Si(111), with one H on each top Si atom, etch step H2O2(g) → H2O (near the surface, with no covalent bond to it) + O (on a further Si and a further H), with the surface's Si-H parted (the first reaction of H2O2 near the Si-H end group's bond of (*Si)3SiH), 1.15 nm² cell by transition-state theory on r2SCAN+rVV10 (remark: this method missed its lab check on barriers; another bond may react more easily) → log10 of the rate in s⁻¹ at which a free site reacts over the barrier with the gas at 1 Torr, 25 °C -8.9, log10 of the rate in s⁻¹ at which a free site reacts over the barrier with the gas at 1 Torr, 250 °C -3.7, log10 of the rate in s⁻¹ at which a free site reacts over the barrier with the gas at 1 Torr, 600 °C -0.7, log10 k_ads→TS (s⁻¹) at 25 °C, adsorbed state as reactant -1.7, log10 k_ads→TS (s⁻¹) at 250 °C, adsorbed state as reactant 4.4